Simulation summary

## lithium yttrium nickel silicide LiYNiSi (#216), same cell size and shape as LiYPdSi
rSCAN results
computed minimum vertical band gap: 0.889 eV

## ordered Ge1.5Sn1.5C (#25)
DFT (PBEsol) results
density of states N(E) averaged over approximately E_F ± 0.2 eV: 0.233 states/eV per atom

## Mg4S2SeTe (P4mm)
DFT (PBEsol) results
electron band mass: 0.31 m₀

## Pt-Cu-Zn compound Pt2CuZn (#65)
HSE12s results
density of states N(E) averaged over approximately E_F ± 0.2 eV: 0.256 states/eV per atom
Fermi velocity averaged over the Fermi surface: 9.805 10⁵ m/s

## Li-Pd-Cu compound Li2PdCu9 (#164)
DFT-LDA results
remark: doubtful: it includes the strain energy of another functional's geometry
formation energy from the elements: 0.0 eV per atom

## BaMgO2 (P4/nmm), at 8 GPa
MACE-MPA-0 (machine-learned potential) results
atomic volume: 15 A^3/atom

## Cu2ZnPbS2Se2 (#42)
r2SCAN meta-GGA results
atomic volume: 22 A^3/atom

## Hf-W-Al compound Hf2WAl3 (#166)
DFT (PBEsol) results
C33: 286.4 GPa
C44: 110.3 GPa
directionally averaged bare plasma frequency: 3.775 eV
ω_p (basal plane): 3.156 eV
intraband plasma energy for polarisation parallel to the c axis: 4.778 eV
(ρλ)_avg over directions: 14.33 10⁻¹⁶ Ω m²

## Sr2BiSbO6 (#148)
PBEsol+D3(BJ) results
formation energy from the elements: -2.2 eV per atom

## W-Ni compound WNi4 (#87), uniaxially strained by -1.2% along [110]
MEAM (force field) results
E_strain: 1.092 meV/atom
uniaxial stress (tension positive): -2.530 GPa

## BeHgS2 (Cm), -0.75% biaxial strain in the (001) plane
r2SCAN meta-GGA results
E_strain: 0.727 meV/atom
mean biaxial stress (tension positive): -0.820 GPa

## ordered In0.5Ga0.5N (#115), at a pressure of 5 GPa
PBEsol+D3(BJ) results
atomic volume: 13 A^3/atom